First-principles data

Within DFT (r2SCAN), Ga2GeO5 (Cmcm) is found to have a m*_DOS (electrons) of 0.28 m_e, an effective density of states in the conduction band at room temperature of 3.7e+18 cm^-3, an energy difference between the first and second conduction bands of 2.14 eV, a mh* of 1.6 m_e, an effective hole mass for density of states calculations of 4.2 m_e and a VB effective density of states at room temperature of 2.2e+20 cm^-3.
Within DFT (r2SCAN), Ir2Na2S6Sn (C2/m, no. 12) is found to have a m*_DOS (electrons) of 7.3 m_e, an effective density of states in the conduction band at room temperature of 5e+20 cm^-3, an energy difference between the first and second conduction bands of 0.06 eV, a mh* of 1.5 m_e, an effective hole mass for density of states calculations of 2.0 m_e and a VB effective density of states at room temperature of 7.2e+19 cm^-3.